| Formula | Space group | System | Theory | Result |
|---|---|---|---|---|
| Bi2Cu2O2TeS | P4mm | (102) surface, ending in O over Cu and Te and, on the other side, ending in Cu over O and S | r²SCAN | mean surface energy γ 0.43 J/m2; azimuthally averaged mean surface stress (tensile > 0) 0.2 N/m |
| (0001)-oriented Zr5C3N2 surface | No. 166 | top layer a half layer of N, then Zr, C and Zr | r²SCAN | vacuum work function 4.74 eV |
| MgTe0.756Se0.244 | F-43m | random alloy | r²SCAN+rVV10 | mean atomic volume 31.4 Å3/atom |
| (0 0 1)-oriented V2O5 surface | No. 62 | top layer V, then 2 O (out of VO2), O, V (out of VO2) and 2 O, from the bulk band edges | HSE | ionisation energy 9.16 eV |